DFT results

BaAu2Sb2 (P21/m) by PBEsol => softest optical mode frequency at q = 0 (negative if unstable) 37.73 1/cm
ordered CaIn0.5Ga0.5N (P4mm), at 3 GPa by r²SCAN => V/N 16.4 Å³/atom
CoNiGa2Ge2 (P-4m2) by PET-OMat-S (machine-learned potential) => largest normal-mode wavenumber at the simulation cell's Brillouin-zone center 262.8 1/cm, ΔE_mix vs. P4/nmm CoGaGe and P4/nmm NiGaGe 12.93 meV per atom
CuAu-ordered GaAlAs2 (P-4m2) by PET-OMat-S (machine-learned potential) => V/N 23.7 Å³/atom